Relaxed structures from a DFT study of the aqueous half-reaction [Cu(NH3)3(H2O)3]³⁺ + e⁻ ⇌ [Cu(NH3)3(H2O)2]²⁺ + H2O

They can include metastable forms and fragments. Learned potentials proposed many of the starting structures.

A dissolved species (1 Cu, 15 H, 3 N and 3 O atoms, charge +3, singlet), relaxed in B3LYP-D4 in a continuum of water:
22
pbc="F F F"
Cu -0.001 -0.001 -0.032
N -0.387 -0.022 1.842
H 0.208 -0.741 2.274
H -0.187 0.89 2.27
H -1.373 -0.246 2.019
N -1.422 -1.25 -0.311
H -1.322 -2.08 0.286
H -1.379 -1.534 -1.296
H -2.327 -0.799 -0.129
N 1.434 1.218 0.3
H 2.075 0.849 1.012
H 1.058 2.122 0.611
H 1.954 1.359 -0.574
O 1.5 -1.812 0.1
O 0.307 -0.006 -1.952
O -1.404 1.836 -0.497
H 2.443 -1.613 -0.011
H 1.334 -2.555 -0.503
H 0.283 0.881 -2.359
H 1.164 -0.406 -2.197
H -1.835 2.238 0.274
H -2.124 1.675 -1.127

A dissolved species (1 Cu, 13 H, 3 N and 2 O atoms, charge +3, singlet), relaxed in B3LYP-D4 in a continuum of water:
19
pbc="F F F"
Cu 0.299 -0.041 -0.036
N -0.157 -0.472 -1.838
H -0.508 -1.437 -1.866
H 0.675 -0.401 -2.439
H -0.89 0.154 -2.197
N 0.865 0.405 1.732
H 0.668 -0.413 2.322
H 0.365 1.221 2.107
H 1.877 0.591 1.738
N 0.41 1.8 -0.522
H -0.526 2.205 -0.374
H 1.093 2.309 0.052
H 0.677 1.913 -1.508
O -1.852 -0.113 0.617
O 0.558 -1.901 0.428
H 1.223 -2.365 -0.119
H -2.481 -0.575 0.038
H -0.27 -2.417 0.359
H -2.025 -0.464 1.505

A dissolved species (1 Cu, 15 H, 3 N and 3 O atoms, charge +3, singlet), relaxed in B3LYP-D4 in a continuum of water:
22
pbc="F F F"
Cu -0.037 -0.008 -0.012
N 1.01 0.149 -1.602
H 1.507 1.048 -1.625
H 0.385 0.097 -2.414
H 1.688 -0.622 -1.657
N 1.542 0.139 1.058
H 1.421 0.916 1.721
H 1.675 -0.739 1.577
H 2.382 0.32 0.498
N -1.042 -0.185 1.607
H -0.724 -0.995 2.153
H -0.971 0.666 2.177
H -2.021 -0.327 1.332
O -0.412 2.323 0.074
O 0.031 -2.344 -0.304
O -1.709 -0.123 -1
H 0.023 2.868 -0.601
H -1.338 2.614 0.065
H -0.645 -2.858 0.167
H 0.872 -2.768 -0.07
H -1.738 -0.861 -1.639
H -1.901 0.692 -1.504

A dissolved species (1 Cu, 15 H, 3 N and 3 O atoms, charge +3, singlet), relaxed in B3LYP-D4 in a continuum of water:
22
pbc="F F F"
Cu -0.021 0.043 0.027
N -0.245 -0.298 -1.839
H -1.013 -0.963 -1.995
H 0.622 -0.677 -2.239
H -0.47 0.584 -2.315
N 0.256 0.341 1.896
H 1.179 0.01 2.201
H -0.477 -0.131 2.44
H 0.192 1.353 2.05
N 0.387 -1.801 0.32
H 0.143 -2.385 -0.488
H 1.397 -1.885 0.498
H -0.136 -2.147 1.134
O -0.431 1.933 -0.162
O 2.166 0.815 -0.442
O -2.305 -0.299 0.464
H -1.295 2.11 -0.579
H 0.245 2.389 -0.699
H 2.714 0.264 -1.022
H 2.744 1.047 0.302
H -2.816 -0.794 -0.196
H -2.836 0.493 0.646

A dissolved species (1 Cu, 15 H, 3 N and 3 O atoms, charge +3, triplet), relaxed in B3LYP-D4 in a continuum of water:
22
pbc="F F F"
Cu 0.073 -0.125 -0.028
N 0.521 1.12 1.508
H -0.04 1.978 1.476
H 0.337 0.63 2.389
H 1.515 1.365 1.461
N -0.071 1.436 -1.313
H -0.689 2.17 -0.953
H -0.436 1.103 -2.211
H 0.866 1.827 -1.456
N -1.907 -0.031 0.398
H -2.116 -0.669 1.174
H -2.432 -0.329 -0.43
H -2.196 0.917 0.657
O 2.076 -0.388 -0.449
O -0.246 -1.472 -1.558
O 0.287 -1.798 1.16
H 2.182 -0.817 -1.317
H 2.63 0.413 -0.483
H -0.943 -1.247 -2.2
H -0.491 -2.343 -1.199
H 1.229 -1.966 1.344
H -0.149 -1.776 2.03

A dissolved species (1 Cu, 15 H, 3 N and 3 O atoms, charge +3, triplet), relaxed in B3LYP-D4 in a continuum of water:
22
pbc="F F F"
Cu -0.088 -0.009 -0.035
N 1.895 -0.271 -0.358
H 2.074 -1.266 -0.531
H 2.168 0.271 -1.183
H 2.452 0.034 0.447
N 0.224 1.832 0.754
H 1.037 1.855 1.378
H -0.618 2.085 1.281
H 0.364 2.509 -0.004
N 0.063 -0.851 1.804
H 0.142 -1.865 1.678
H -0.785 -0.639 2.34
H 0.88 -0.508 2.32
O -2.113 0.275 0.272
O -0.483 -1.881 -0.816
O -0.403 0.816 -1.895
H -2.607 -0.521 0.539
H -2.539 0.585 -0.547
H -0.044 -2.067 -1.665
H -1.435 -1.997 -0.99
H -0.438 0.144 -2.599
H 0.255 1.47 -2.192

A dissolved species (1 Cu, 15 H, 3 N and 3 O atoms, charge +3, triplet), relaxed in B3LYP-D4 in a continuum of water:
22
pbc="F F F"
Cu 0.048 -0.082 0.013
N 0.899 0.991 -1.483
H 1.209 0.325 -2.198
H 1.711 1.498 -1.117
H 0.245 1.661 -1.9
N -0.802 1.582 0.797
H -1.225 2.169 0.07
H -0.083 2.122 1.289
H -1.529 1.301 1.463
N -1.594 -0.433 -1.125
H -1.962 0.424 -1.549
H -1.352 -1.098 -1.867
H -2.309 -0.845 -0.516
O 0.938 -1.776 -0.774
O -0.784 -1.252 1.5
O 1.752 0.12 1.149
H 1.776 -1.961 -0.312
H 0.412 -2.591 -0.693
H -0.733 -0.873 2.396
H -0.34 -2.117 1.563
H 1.621 -0.191 2.063
H 2.102 1.025 1.231

A dissolved species with 12 outer waters (1 Cu, 39 H, 3 N and 15 O atoms, charge +3, singlet), relaxed in B3LYP-D4 in a continuum of water:
58
pbc="F F F"
Cu 0.092 -0.354 0.193
N -0.761 -0.508 1.893
H -0.271 -1.239 2.443
H -0.707 0.382 2.396
H -1.765 -0.759 1.779
N -1.184 -1.536 -0.61
H -0.65 -2.325 -1.009
H -1.664 -1.034 -1.38
H -1.899 -1.889 0.034
N 1.364 0.838 0.989
H 1.891 0.369 1.75
H 0.86 1.656 1.377
H 2.026 1.165 0.281
O 1.564 -2.365 0.553
O 0.891 -0.223 -1.525
O -1.386 1.666 -0.188
H 2.522 -2.15 0.532
H 1.382 -2.95 -0.213
H 0.594 0.652 -1.971
H 1.907 -0.222 -1.505
H -1.214 2.228 0.599
H -2.345 1.45 -0.2
O 0.951 -2.482 3.147
H 0.848 -3.317 3.626
H 1.185 -2.71 2.212
O 0.002 1.995 -2.469
H -0.58 1.827 -3.244
H -0.609 2.065 -1.694
O 0.556 -3.699 -1.643
H 0.978 -3.553 -2.504
H 0.342 -4.644 -1.62
O -2.831 -0.397 -2.717
H -2.481 0.212 -3.41
H -3.31 -1.09 -3.196
O -1.738 1.355 -4.553
H -1.343 0.954 -5.344
H -2.314 2.061 -4.889
O 0.356 5.6 1.691
H 1.312 5.723 1.575
H -0.039 6.004 0.902
O -3.424 -1.268 1.319
H -4.088 -1.425 2.007
H -3.786 -0.558 0.736
O 4.137 -1.383 0.864
H 4.932 -1.914 1.02
H 3.847 -1.041 1.745
O -0.344 2.969 1.984
H -0.094 3.921 1.891
H -0.735 2.882 2.867
O -3.947 0.696 -0.501
H -4.75 1.218 -0.644
H -3.69 0.325 -1.382
O 2.838 -0.506 3.087
H 3.159 -0.111 3.911
H 2.223 -1.235 3.34
O 3.485 -0.136 -1.472
H 3.9 -0.61 -2.208
H 3.81 -0.58 -0.65

A dissolved species with 12 outer waters (1 Cu, 39 H, 3 N and 15 O atoms, charge +3, triplet), relaxed in B3LYP-D4 in a continuum of water:
58
pbc="F F F"
Cu 0.353 0.268 0.474
N 2.386 0.273 0.458
H 2.758 -0.689 0.423
H 2.691 0.786 -0.373
H 2.736 0.743 1.305
N 0.321 1.988 1.578
H 1.137 2.007 2.206
H -0.546 2.04 2.129
H 0.358 2.79 0.941
N 0.342 -0.768 2.232
H 0.596 -1.748 2.055
H -0.605 -0.726 2.63
H 1.005 -0.367 2.899
O -1.723 0.313 0.357
O 0.302 -1.509 -0.594
O 0.229 1.274 -1.282
H -2.168 -0.042 1.175
H -2.003 -0.229 -0.427
H 1.049 -1.641 -1.237
H -0.541 -1.509 -1.134
H 0.885 1.043 -1.992
H 0.146 2.261 -1.212
O -2.351 2.433 2.965
H -2.638 2.782 2.091
H -2.634 3.082 3.626
O 3.477 -2.487 0.306
H 4.308 -2.876 0.616
H 2.748 -3.023 0.7
O -1.979 -1.167 -1.867
H -1.671 -0.794 -2.732
H -2.589 -1.918 -2.065
O 2.466 -1.99 -2.145
H 3.009 -2.239 -1.355
H 2.411 -2.783 -2.7
O -2.671 2.925 0.256
H -2.408 1.979 0.163
H -3.529 3.006 -0.187
O 1.741 0.37 -3.268
H 2.431 0.864 -3.737
H 2.162 -0.454 -2.925
O -0.861 -0.222 -4.175
H -1.25 0.589 -4.538
H 0.062 0.021 -3.941
O -2.558 -0.265 2.809
H -3.407 -0.666 3.046
H -2.627 0.696 3.03
O 2.877 1.656 3.021
H 3.51 2.381 3.137
H 2.946 1.129 3.833
O -0.293 3.842 -0.763
H -0.297 4.532 -1.444
H -1.235 3.7 -0.502
O 1.084 -3.51 1.157
H 0.625 -3.043 0.426
H 0.751 -4.419 1.152
O -3.674 -3.248 -2.42
H -4.412 -3.33 -1.796
H -3.231 -4.111 -2.387
